DFT results

Task: estimate the r2SCAN+rVV10 result for monoclinic Ta₈Mo₄AsSe₂₃ (Cm) (remark: the magnetic order is undecided).
Answer: net magnetic moment μ 0.0 μ_B/atom

Task: estimate the r2SCAN result for monoclinic Al₅O₆ (C2/m).
Answer: net magnetic moment μ 0.0 μ_B/atom

Q: What does r2SCAN+rVV10 give for trigonal CaC₂ (P3̄m1)?
A: The net magnetic moment μ is 0.0 μ_B/atom.

Q: What does r2SCAN give for rhombohedral Ca₃ZnMnO₆ (R3̄c)?
A: The net magnetic moment μ is 0.0 μ_B/atom.

Task: estimate the r2SCAN+rVV10 result for orthorhombic MoS₃ (Ama2).
Answer: net magnetic moment μ 0.0 μ_B/atom

Task: estimate the optB86b-vdW result for triclinic Sb₁₈IF₅₃ (P1).
Answer: net magnetic moment μ 0.0 μ_B/atom

Q: What does PBEsol give for monoclinic TaNb₃N₅ (Cm)?
A: The net magnetic moment μ is 0.0 μ_B/atom.

Task: estimate the HSE06 result for monoclinic Ba₁₆TiOsW₆O₄₀ (Cm).
Answer: net magnetic moment μ 0.0 μ_B/atom

Q: What does r2SCAN give for Sr4CaSi2Sb (I4/mcm) (remark: the magnetic order is undecided)?
A: The net magnetic moment μ is 0.1 μ_B/atom.

Q: What does r2SCAN+rVV10 give for monoclinic ordered Ge₀.₀₅Si₀.₉₅C (Pm)?
A: The net magnetic moment μ is 0.0 μ_B/atom.

Q: What does r2SCAN+rVV10 give for tetragonal TiSn₂O₄ (P4₂/mbc)?
A: The net magnetic moment μ is 0.0 μ_B/atom.

Task: estimate the r2SCAN+rVV10 result for cubic Tb₂CdTe₄ (Fd3̄m) (remark: 4f moments left out).
Answer: net magnetic moment μ 0.0 μ_B/atom

Task: estimate the HSE06 result for triclinic SrHPO₄ (P1).
Answer: net magnetic moment μ 0.0 μ_B/atom

Task: estimate the r2SCAN result for IrTe2 (P-3m1).
Answer: net magnetic moment μ 0.0 μ_B/atom

Q: What does r2SCAN give for tetragonal Hf₇Zr₈WO₃₂ (I4̄2m) (remark: the magnetic order is undecided)?
A: The net magnetic moment μ is 0.0 μ_B/atom.

Task: estimate the r2SCAN result for monoclinic Li₃PaS₄ (P2/c).
Answer: net magnetic moment μ 0.0 μ_B/atom

Q: What does HSE06 give for hexagonal SrMgO₂ (P6₃/mmc)?
A: The net magnetic moment μ is 0.0 μ_B/atom.

Q: What does r2SCAN give for rhombohedral LaInO₃ (R3c)?
A: The net magnetic moment μ is 0.0 μ_B/atom.

Task: estimate the r2SCAN+U result for double perovskite Ba₂CeIrO₆ (Fm3̄m).
Answer: net magnetic moment μ 0.1 μ_B/atom

Q: What does r2SCAN give for CaYCu4Be3Al3 (C2)?
A: The net magnetic moment μ is 0.0 μ_B/atom.

Task: estimate the r2SCAN+rVV10 result for tetragonal KY₂Bi₂₀Cu₁₂O₂₄Se₁₀ (P4mm).
Answer: net magnetic moment μ 0.0 μ_B/atom

Task: estimate the r2SCAN+rVV10 result for tetragonal B₅AsP₄ (I4̄).
Answer: net magnetic moment μ 0.0 μ_B/atom

Q: What does r2SCAN give for monoclinic ordered ThTe₁.₅Se₁.₅ (Pm)?
A: The net magnetic moment μ is 0.0 μ_B/atom.

Task: estimate the r2SCAN+rVV10 result for monoclinic NbTe₂ (C2/m).
Answer: net magnetic moment μ 0.0 μ_B/atom